First-principles data

* BaPdAs2 in No. 63, in the BaPdSb2 lattice: r²SCAN softest optical mode frequency at q = 0 (negative if unstable) -124.0 cm^-1
* BaSrLa2Zn4Si4 in No. 12: r²SCAN calculated electronic band gap 0.00 eV